Simulation summary

formula & symmetry & case & functional & remark & equilibrium E$_a$ for diffusion via vacancies, from the ground-state site [eV] \\
\hline
tantalum metal (Ta) & Im$\bar{3}$m & cadmium impurity atoms dissolved & RPBE on r2SCAN geometries & the same calculation in r2SCAN missed its lab check on differences between solutes & 3.55 \\
zirconium (Zr) & P6$_3$/mmc & beryllium impurity atoms dissolved & r2SCAN & this method missed its lab check on differences between solutes & 3.28 \\
molybdenum (Mo) & Im$\bar{3}$m & lanthanum impurity atoms dissolved & RPBE on r2SCAN geometries & the same calculation in r2SCAN missed its lab check on differences between solutes & 3.59 \\
Au & Fm-3m & dissolved Mo & RPBE on r2SCAN geometries & the same calculation in r2SCAN missed its lab check on differences between solutes & 1.46 \\
tungsten (W) & Im$\bar{3}$m & beryllium impurity atoms dissolved & r2SCAN & this method missed its lab check on differences between solutes & 5.41 \\